{"compound": "trigonal CdZnSSe", "space_group": "P3m1, no. 156", "system": "biaxially strained by -3% in the (0001) plane", "method": "DFT-PBE", "harmonic mean of the directional hole effective masses [m₀]": 0.303}
{"compound": "tetragonal NaLaZr₂O₆", "space_group": "P4/mmm, no. 123", "system": "16 GPa", "method": "DFT-r2SCAN", "remark": "doubtful", "harmonic mean of the directional hole effective masses [m₀]": 1.389}
{"compound": "monoclinic ordered Ge₁.₅Si₁.₅N₄", "space_group": "C2, no. 5", "system": "biaxially strained by +2.4% in the (010) plane", "method": "SevenNet-l3i5 (machine-learned potential)", "strain energy per atom [meV per atom]": 11.51, "mean in-plane stress σ∥ (positive = tensile) [GPa]": 7.234}
{"compound": "cubic WS₃ (tungsten trisulfide)", "space_group": "Pm3̄m, no. 221", "method": "PET-MAD-S 1.6 (machine-learned potential)", "bulk modulus B [GPa]": 120}
{"compound": "LaBiSc2O6", "space_group": "P4/mmm", "method": "DFT-r2SCAN", "calculated smallest direct gap [eV]": 2.304}
{"compound": "cubic B₄SbP₃", "space_group": "P4̄3m, no. 215", "system": "biaxially strained by +3% in the (110) plane", "method": "DFT-PBE", "volumetric mass density [g cm⁻³]": 3.840, "mean nearest-neighbour distance [Å]": 2.047, "minimum first-shell distance around B [Å]": 2.023, "maximum first-shell bond length around boron [Å]": 2.228, "out-of-plane strain normal to (110) [%]": -0.712}
{"compound": "Ti3C2Si", "space_group": "P63/mmc", "system": "+0.5% uniaxial strain along [1-100]", "method": "DFT-PBEsol", "density of states within about 0.4 eV of the Fermi energy [states/eV per atom]": 0.303, "strain energy per atom [meV per atom]": 0.289, "uniaxial normal stress (compression negative) [GPa]": 1.734}
{"compound": "hexagonal FeAs (iron arsenide)", "space_group": "P6₃/mmc, no. 194", "method": "DFT-PBE", "remark": "not the ground state", "density of states within about 0.2 eV of the Fermi energy [states/eV per atom]": 0.950, "mean carrier speed at the Fermi energy [10⁵ m/s]": 3.062, "spin polarization ratio near the Fermi energy [%]": -36.28, "maximum spin magnetic moment on a single atom [Bohr magnetons]": 1.107, "lab value": "FeAs (MnP type, Pnma): ordered moment 0.51 μB (for Fe, double-helix order)"}
{"compound": "tetragonal Pb₃ZrTi₂O₉", "space_group": "P4/mmm, no. 123", "method": "DFT-PBEsol", "calculated smallest direct gap [eV]": 1.640}
{"compound": "hexagonal AlBNP", "space_group": "P6̄m2, no. 187", "method": "DFT (LDA)", "remark": "doubtful: it includes the strain energy of another functional's geometry", "enthalpy of formation [eV per atom]": 1.15}
{"compound": "orthorhombic Li₂Si₂O₅ (lithium disilicate)", "space_group": "Ccc2, no. 37", "system": "biaxially strained by +1% in the (001) plane", "method": "DFT-PBEsol", "electron band mass [m₀]": 0.55}
{"compound": "monoclinic SnGe₂O₆", "space_group": "C2, no. 5", "system": "biaxially strained by -2% in the (010) plane", "method": "PBE0@PBE", "calculated band gap Eg [eV]": 5.00}